Calculated properties

According to GGA-PBEsol, an NbOI2-type monolayer of TaOFCl (F above, Cl below) (in a form with no polar shift, on its own relaxed lattice) (remark: not checked against measurements; it has no polar well) has an energy relative to the polar form of 0.01 meV per 8-atom cell. At the GGA-PBEsol level, monolayer NbOCl2 in the NbOI2 structure (at +4% strain along the halogen-bridged axis with the other axis held, in a form with the cell's two metals shifted opposite ways, on the polar form's lattice) (remark: not checked against measurements) shows an energy relative to the polar form of 5 meV per 8-atom cell. According to DFT-LDA, a Janus monolayer of NbOFCl (NbOI2-type) with F facing up and Cl facing down (in a form with the cell's two metals shifted opposite ways, on its own relaxed lattice) (remark: not checked against measurements; it has no polar well) has an energy relative to the polar form of -0.15 meV per 8-atom cell.